DFT results

Within r2SCAN, Ca₇Pd₈GaTe₈O₄₈ [P1, No. 1] (remark: the magnetic order is undecided) is found to have a maximum local moment m_max of 0.53 Bohr magnetons, a saturation magnetization of 0.01 T and a magnetic energy difference ΔE = E_other − E_FM (lowest-energy other order) of 0.0 meV per magnetic atom.

Within r2SCAN, Ca₃Fe₂O₇ [Cmc2₁, No. 36] (remark: the magnetic order is undecided) is found to have a maximum local moment m_max of 3.13 Bohr magnetons, a saturation magnetization of 0.00 T, an absolute DOS spin polarization at E_F of 0.00 % and a magnetic energy difference ΔE = E_other − E_FM (lowest-energy other order) of -1 meV per magnetic atom.

Within r2SCAN, CaCr4C4 [I4/m] is found to have a maximum local moment m_max of 0.73 Bohr magnetons, a saturation magnetization of 0.36 T, an absolute DOS spin polarization at E_F of 13 % and a magnetic energy difference ΔE = E_other − E_FM (lowest-energy other order) of 8 meV per magnetic atom.

Within r²SCAN+U, Ba8Co7O21 [Cc] (remark: the magnetic order is undecided) is found to have a maximum local moment m_max of 2.80 Bohr magnetons, a saturation magnetization of 0.00 T and a magnetic energy difference ΔE = E_other − E_FM (lowest-energy other order) of -3 meV per magnetic atom.

GdCuO2 [R-3m] was studied in r²SCAN+U, where its maximum local moment m_max equals 6.86 Bohr magnetons, its saturation magnetization equals 0.00 T and its magnetic energy difference ΔE = E_other − E_FM (lowest-energy other order) equals -4 meV per magnetic atom.

CrSbO₄ [Cmmm, No. 65] was studied in r²SCAN+U, where its maximum local moment m_max equals 2.44 Bohr magnetons, its saturation magnetization equals 0.00 T and its magnetic energy difference ΔE = E_other − E_FM (lowest-energy other order) equals -2 meV per magnetic atom.

Within r2SCAN, Ti2RhAl [I4/mmm] is found to have a maximum local moment m_max of 0.58 Bohr magnetons, a saturation magnetization of 0.00 T and an absolute DOS spin polarization at E_F of 0.00 %.

GdTh₅ [Cmmm, No. 65] was studied in r2SCAN, where its maximum local moment m_max equals 7.40 Bohr magnetons, its saturation magnetization equals 0.00 T, its absolute DOS spin polarization at E_F equals 0.00 % and its magnetic energy difference ΔE = E_other − E_FM (lowest-energy other order) equals -23 meV per magnetic atom.

Sc5Sn [Cmcm] was studied in r2SCAN, where its maximum local moment m_max equals 0.55 Bohr magnetons, its saturation magnetization equals 0.21 T, its absolute DOS spin polarization at E_F equals 10 % and its magnetic energy difference ΔE = E_other − E_FM (lowest-energy other order) equals 8 meV per magnetic atom.

Within r2SCAN, Ba8Nb7WO28 [P1] (remark: the magnetic order is undecided) is found to have a maximum local moment m_max of 0.24 Bohr magnetons and a saturation magnetization of 0.01 T.

FeIr₄ [I4/m, No. 87] was studied in r2SCAN, where its maximum local moment m_max equals 3.19 Bohr magnetons, its saturation magnetization equals 0.00 T, its absolute DOS spin polarization at E_F equals 0.00 % and its magnetic energy difference ΔE = E_other − E_FM (lowest-energy other order) equals -24 meV per magnetic atom.

Within r2SCAN, SrNi₃Sb₂ [C2/m, No. 12] (remark: the magnetic order is undecided) is found to have a maximum local moment m_max of 0.39 Bohr magnetons, a saturation magnetization of 0.00 T, an absolute DOS spin polarization at E_F of 0.00 % and a magnetic energy difference ΔE = E_other − E_FM (lowest-energy other order) of -2 meV per magnetic atom.

Within r²SCAN+rVV10, SnV₂O₆ [P4₂/mnm, No. 136] is found to have a maximum local moment m_max of 0.82 Bohr magnetons, a saturation magnetization of 0.25 T and a magnetic energy difference ΔE = E_other − E_FM (lowest-energy other order) of 6 meV per magnetic atom.

Within r2SCAN, GdSn₂ [Cmcm, No. 63] is found to have a maximum local moment m_max of 7.17 Bohr magnetons, a saturation magnetization of 0.00 T, an absolute DOS spin polarization at E_F of 0.00 % and a magnetic energy difference ΔE = E_other − E_FM (lowest-energy other order) of -15 meV per magnetic atom.

Within r²SCAN+U, Gd7Ti8O26 [P1] (remark: the magnetic order is undecided) is found to have a maximum local moment m_max of 6.83 Bohr magnetons, a saturation magnetization of 0.17 T and a magnetic energy difference ΔE = E_other − E_FM (lowest-energy other order) of -2 meV per magnetic atom.

Within HSE06, VSiO₃ [C2/c, No. 15] is found to have a maximum local moment m_max of 2.24 Bohr magnetons, a saturation magnetization of 0.00 T and a magnetic energy difference ΔE = E_other − E_FM (lowest-energy other order) of -155 meV per magnetic atom.

Within r2SCAN, cubic antiperovskite Ni₃CuN is found to have a maximum local moment m_max of 0.31 Bohr magnetons, a saturation magnetization of 0.23 T, an absolute DOS spin polarization at E_F of 43 % and a magnetic energy difference ΔE = E_other − E_FM (lowest-energy other order) of 9 meV per magnetic atom.

Within r2SCAN, Y₃Hf(PO₄)₄ [P1, No. 1] (remark: the magnetic order is undecided) is found to have a maximum local moment m_max of 0.40 Bohr magnetons, a saturation magnetization of 0.04 T and a magnetic energy difference ΔE = E_other − E_FM (lowest-energy other order) of -1 meV per magnetic atom.

Within r2SCAN, Ba₅Bi₃O [I4/mcm, No. 140] is found to have a maximum local moment m_max of 0.22 Bohr magnetons, a saturation magnetization of 0.00 T and a magnetic energy difference ΔE = E_other − E_FM (lowest-energy other order) of -6 meV per magnetic atom.

HfCoPt₂ [P4/mmm, No. 123] was studied in r2SCAN, where its maximum local moment m_max equals 1.61 Bohr magnetons, its saturation magnetization equals 0.00 T, its absolute DOS spin polarization at E_F equals 0.00 % and its magnetic energy difference ΔE = E_other − E_FM (lowest-energy other order) equals -64 meV per magnetic atom.

Li₃Mn₃Ti₂O₁₀ [C2/m, No. 12] was studied in r²SCAN+U, where its maximum local moment m_max equals 3.34 Bohr magnetons, its saturation magnetization equals 0.00 T and its magnetic energy difference ΔE = E_other − E_FM (lowest-energy other order) equals -26 meV per magnetic atom.

Hg₇Cd₈TcTe₈S₈ [P1, No. 1] was studied in r²SCAN+rVV10, where its maximum local moment m_max equals 2.91 Bohr magnetons, its saturation magnetization equals 0.00 T, its absolute DOS spin polarization at E_F equals 0.00 % and its magnetic energy difference ΔE = E_other − E_FM (lowest-energy other order) equals -10 meV per magnetic atom.

Within r²SCAN+U, Sr16FeCr7Sb8O48 [I4/m] is found to have a maximum local moment m_max of 4.01 Bohr magnetons, a saturation magnetization of 0.09 T and a magnetic energy difference ΔE = E_other − E_FM (lowest-energy other order) of -3 meV per magnetic atom.

Sc₄ZrO [R3̄m, No. 166] was studied in r2SCAN, where its maximum local moment m_max equals 0.24 Bohr magnetons, its saturation magnetization equals 0.00 T, its absolute DOS spin polarization at E_F equals 0.00 % and its magnetic energy difference ΔE = E_other − E_FM (lowest-energy other order) equals -10 meV per magnetic atom.

Within r²SCAN+U, Mn₆Au(P₃O₁₀)(P₂O₇)₂ [P2₁/m, No. 11] is found to have a maximum local moment m_max of 4.27 Bohr magnetons, a saturation magnetization of 0.00 T and a magnetic energy difference ΔE = E_other − E_FM (lowest-energy other order) of -2 meV per magnetic atom.

YbMo₆S₈ [R3̄, No. 148] was studied in r2SCAN (remark: the magnetic order is undecided), where its maximum local moment m_max equals 0.36 Bohr magnetons, its saturation magnetization equals 0.02 T, its absolute DOS spin polarization at E_F equals 42 % and its magnetic energy difference ΔE = E_other − E_FM (lowest-energy other order) equals 2 meV per magnetic atom. In experiments on it, the ordered moment is 1.7 μB (Chevrel phase, for Yb, on Yb3+ ions only, about half of the Yb, Mössbauer spectroscopy).

MnFe₄ [Fmmm, No. 69] was studied in r2SCAN, where its maximum local moment m_max equals 3.25 Bohr magnetons, its saturation magnetization equals 0.00 T, its absolute DOS spin polarization at E_F equals 0.00 % and its magnetic energy difference ΔE = E_other − E_FM (lowest-energy other order) equals -9 meV per magnetic atom.

L21 Ru₂CrSn was studied in r2SCAN, where its maximum local moment m_max equals 2.57 Bohr magnetons, its saturation magnetization equals 0.00 T, its absolute DOS spin polarization at E_F equals 0.00 % and its magnetic energy difference ΔE = E_other − E_FM (lowest-energy other order) equals -65 meV per magnetic atom.

TiCd [P4/nmm, No. 129] was studied in r2SCAN, where its maximum local moment m_max equals 0.53 Bohr magnetons, its saturation magnetization equals 0.00 T, its absolute DOS spin polarization at E_F equals 0.00 % and its magnetic energy difference ΔE = E_other − E_FM (lowest-energy other order) equals -4 meV per magnetic atom.

Hf₃NbMn₈ [P3m1, No. 156] was studied in r2SCAN, where its maximum local moment m_max equals 3.14 Bohr magnetons, its saturation magnetization equals 0.00 T and its absolute DOS spin polarization at E_F equals 0.00 %.

Cu₂₄MnSn₃W₄S₃₂ [I4̄2m, No. 121] was studied in r2SCAN, where its maximum local moment m_max equals 3.65 Bohr magnetons, its saturation magnetization equals 0.03 T and its magnetic energy difference ΔE = E_other − E_FM (lowest-energy other order) equals 9 meV per magnetic atom.

Within r²SCAN+U, Co₃In₂O₈ [C2/m, No. 12] is found to have a maximum local moment m_max of 0.23 Bohr magnetons, a saturation magnetization of 0.09 T and a magnetic energy difference ΔE = E_other − E_FM (lowest-energy other order) of 50 meV per magnetic atom.